Calculated properties

compound & symmetry & method & remark & ΔE_mix vs. C2/c MgSiO3 and C2/c ZnSiO3 [meV atom⁻¹] \\
\hline
MgO12Si4Zn3 & C2, #5 & PBE+D3(BJ) & doubtful: it includes the strain energy of another functional's geometry & -86.27 \\